crystal & symmetry & system & theory & remark & result \\
\hline
ordered In0.4Ga0.2Al0.4As & R3m & - & PBEsol & - & D_calc 4.860 g/cm³; average nearest-neighbour interatomic distance 2.486 Å; cell parameter a 4.126 Å; lattice parameter c 50.62 Å; average distance from the As site to its 4 nearest neighbors 2.530 Å \\
ordered AlSb0.25As0.75 & P-43m & (001) biaxial strain, ε = +1.5% & PBE & - & D_calc 3.695 g/cm³; average nearest-neighbour interatomic distance 2.536 Å; distance from antimony to the closest atom in its first coordination shell 2.642 Å; distance from antimony to the furthest atom in its first coordination sphere 2.642 Å; (001) out-of-plane strain -1.431 % \\
Sr2HfTiO6 & P4/mmm & P4/mmm order with 67% unlike pairs & PBE & - & D_calc 6.255 g/cm³; average nearest-neighbour interatomic distance 2.161 Å \\
Rb2HgCrF6 & Fm-3m & - & PBE & doubtful & D_calc 4.358 g/cm³; cell parameter a 9.357 Å; average distance from the Hg site to its 6 nearest neighbors 2.806 Å \\